When BiTiSiO5 (C2/c) is calculated with r²SCAN+U+rVV10 (remark: the magnetic order is undecided), the net magnetization is 0.0 μB/atom.